DFT results

Q: What does HSE06 hybrid DFT give for TiWAl10 in P312, No. 149 (remark: doubtful)?
A: The largest spin moment on one atom is 0.892 μB.

Task: estimate the SOGGA result for sodium hexafluoroiridate(IV) in P-31m, No. 162.
Answer: net magnetic moment 0.11 μB per atom

Q: What does DFT (PBEsol) give for Pd2AuSn4 in R-3m, No. 166 (at 2.5 GPa)?
A: The volume is 21.0 Å³ per atom.

Task: estimate the DFT (PBEsol) result for Ag2Cu3NiSn2 in Pm, No. 6.
Answer: density of states within about 0.2 eV of the Fermi level 0.367 states/eV per atom